DFT results

C11b Ti<sub>2</sub>Pd, Sb incorporated on the Pd sublattice, 1 out of 9
functional: HSE06
substitution energy: 0.60 eV

Rh2AsSb (P21/c), (001) surface, 14.4 Å film
functional: EV93
calculated band gap: 0.00 eV

K2CdSiTe4 (I-42m)
functional: PBEsol
remark: doubtful
mean electronic relative permittivity: 7.399
long-wavelength refractive index (mean over directions): 2.720

CuSbS<sub>2</sub> (P-1), Ni incorporated on the Cu sublattice (2-fold site), 1 out of 8
functional: LDA
remark: doubtful: it includes the strain energy of another functional's geometry
substitution energy: 0.05 eV